r²SCAN predicts that an O atom (bonded to 3 In and 1 Ga; 2.89 Å from the defect) at an O vacancy holding one H (charge -1; as H on metal; the missing O was bonded to 2 In, 1 Ga and 1 Zn; nearest metals Ga at 1.8 Å, Zn at 1.9 Å, In at 2.3 Å, In at 3.5 Å and In at 3.6 Å) in amorphous InGaZnO4 quenched at 270 K/ps (remark: not checked against measurements; a learned potential made the glass; metals trap two of the electrons, and in HSE06 such forms are almost never as stable as charge +1; includes a lasting rearrangement of the glass; without the cell's charged background, about 0.2 eV higher per unit of positive charge; with the core hole its sign may differ) has an initial-state O 1s core-level shift (CLS) from the mean O binding energy in the defect-free film of -0.04 eV and an O 1s binding energy shift without final-state effects, relative to the same atom in the absence of the defect of 0.01 eV.
r²SCAN gives an O atom (bonded to 1 In, 1 Ga and 1 Zn; 3.00 Å from the defect) at an O vacancy (charge +2; the missing O was bonded to 1 In, 1 Ga and 1 Zn; nearest metals In at 2.4 Å, Zn at 2.4 Å, Ga at 3.2 Å, Ga at 3.3 Å and In at 3.4 Å) in amorphous In-Ga-Zn-O (In:Ga:Zn = 1:3:2) (remark: not checked against measurements; a learned potential made the glass; includes a lasting rearrangement of the glass; without the cell's charged background, about 0.2 eV higher per unit of positive charge; with the core hole its sign may differ) an initial-state O 1s core-level shift (CLS) from the mean O binding energy in the defect-free film of 0.18 eV and an O 1s binding energy shift without final-state effects, relative to the same atom in the absence of the defect of 0.68 eV.